Simulation summary

DFT (LDA) predicts that Al3Cu2Sc [P6/mmm, No. 191] has an electronic density of states near the Fermi level (within about 0.2 eV) of 0.289 states/eV per atom. BEEF-vdW gives GaAlZn2Ag2Se6 [P1, No. 1] (remark: doubtful: the gap is so narrow that the bands may be inverted) a hole effective mass (harmonic mean over directions) of 0.945 m0. DFT-HSE06 predicts that Al2ScRhS6 [R-3, No. 148] has a mean atomic volume of 18 Å³/atom. r2SCAN+D3(BJ) gives Bi2S2Te [C2/m, No. 12] a mean atomic volume of 29 Å³/atom. DFT-r2SCAN gives L21 AlCo2Ta (biaxially strained by -2.25% in the (001) plane) a lowest zone-centre optic mode frequency (negative when imaginary) of 206.1 1/cm. PBEsol+D3(BJ) predicts that PbNa2I4 [Cmmm, No. 65] (remark: doubtful) has a ⟨ε∞⟩ of 4.313 and an orientationally averaged refractive index in the long-wavelength limit of 2.077. DFT-r2SCAN predicts that MgVO2 [C2/m] has a mean atomic volume of 10 Å³/atom. r2SCAN+rVV10 gives stannite InMn2CuSe4 (biaxially strained by -0.75% in the (001) plane) a largest atomic spin magnetic moment of 4.324 Bohr magnetons, an energy difference ΔE with respect to the unstrained lattice of 0.443 meV atom⁻¹ and a mean in-plane stress σ∥ (positive = tensile) of -0.390 GPa.